First-principles data

TiNb5C2As2 (Amm2) by r2SCAN => theoretical density 7.793 g/cm^3, mean distance to the closest neighbouring atom 2.251 Å, lattice constant a 8.152 Å, b-axis lattice constant 3.348 Å, c lattice constant 10.72 Å, mean nearest-neighbour (NN) distance of niobium for a coordination number of 2 2.214 Å
Mo2STe2Se (Pm) by r2SCAN+rVV10 => theoretical density 6.707 g/cm^3, mean distance to the closest neighbouring atom 2.554 Å, lattice constant a 6.282 Å, b-axis lattice constant 3.291 Å, c lattice constant 6.685 Å, β (conventional cell) 90.69 °
MgTiO3 perovskite (Pnma) by HSE06 => theoretical density 4.087 g/cm^3, mean distance to the closest neighbouring atom 1.964 Å, lattice constant a 5.255 Å, b-axis lattice constant 7.385 Å, c lattice constant 5.032 Å, mean nearest-neighbour (NN) distance of magnesium for a coordination number of 8 2.308 Å [observed: MgTiO3 (R-3): density = 3.85 g/cm³]
La2Cu4AsP2 (C222_1) by r2SCAN => theoretical density 6.719 g/cm^3, mean distance to the closest neighbouring atom 2.520 Å, lattice constant a 5.770 Å, b-axis lattice constant 19.86 Å, c lattice constant 5.771 Å, mean nearest-neighbour (NN) distance of phosphorus for a coordination number of 4 2.385 Å
Cu4Sb4SeS3Te4 (Pm) by rev-vdW-DF2 => theoretical density 5.950 g/cm^3, mean distance to the closest neighbouring atom 2.648 Å, lattice constant a 7.155 Å, b-axis lattice constant 4.143 Å, c lattice constant 13.65 Å, β (conventional cell) 100.1 °
AlIn7Se8 (Cm) by r2SCAN+D3(BJ) => theoretical density 5.228 g/cm^3, mean distance to the closest neighbouring atom 2.598 Å, lattice constant a 34.50 Å, b-axis lattice constant 3.980 Å, c lattice constant 6.904 Å, β (conventional cell) 101.5 °
BeNa2SiSe4 (I-4) by PBEsol => theoretical density 3.592 g/cm^3, mean distance to the closest neighbouring atom 2.403 Å, lattice constant a 6.527 Å, c lattice constant 8.660 Å, mean nearest-neighbour (NN) distance of sodium for a coordination number of 4 2.904 Å
Cs2Rb2K4Pd3PtTe8 (P1) by HSE06 => theoretical density 4.985 g/cm^3, mean distance to the closest neighbouring atom 3.053 Å, lattice constant a 9.051 Å, b-axis lattice constant 9.078 Å, c lattice constant 9.121 Å, mean nearest-neighbour (NN) distance of platinum for a coordination number of 4 2.653 Å
In2GaAl2P3Sb2 (C2) by HSE06 => theoretical density 4.455 g/cm^3, mean distance to the closest neighbouring atom 2.508 Å, lattice constant a 5.912 Å, b-axis lattice constant 29.43 Å, c lattice constant 5.911 Å, β (conventional cell) 90.03 °
LaAuPt2 (Cmcm) by r2SCAN => theoretical density 14.37 g/cm^3, mean distance to the closest neighbouring atom 2.795 Å, lattice constant a 4.280 Å, b-axis lattice constant 11.04 Å, c lattice constant 7.101 Å, mean nearest-neighbour (NN) distance of platinum for a coordination number of 5 2.763 Å
Sc3FeAg2 (Cmmm) by r2SCAN => theoretical density 6.179 g/cm^3, mean distance to the closest neighbouring atom 2.768 Å, lattice constant a 4.641 Å, b-axis lattice constant 13.82 Å, c lattice constant 6.813 Å, mean nearest-neighbour (NN) distance of iron for a coordination number of 8 2.755 Å
Ba2CaB2Se2S4 (P-1) by HSE06 => theoretical density 3.690 g/cm^3, mean distance to the closest neighbouring atom 2.189 Å, lattice constant a 6.704 Å, b-axis lattice constant 6.716 Å, c lattice constant 8.027 Å, avg. NN distance (S) 1.802 Å